Q: What does DFT (r2SCAN) give for an atom of titanium in place of silicon at the coincidence boundary between (0001)-oriented ruthenium and the Si-terminated (111) face of CoSi₂ (most favourable solute site, one atom per 0.86 nm² of interface, 7:13 surface-cell matching, twisted by 5.2°, Ru lattice strained 2% and 2%) (remark: an idealized interface, with no sites tried inside the Ru)?
A: The shortest Ti-Co distance from the solute is 2.34 Å, the shortest Ti-Si distance from the solute is 2.63 Å, the Bader charge of the Ti solute is 1.43 e and the Voronoi volume of the Ti solute is 14.4 Å³.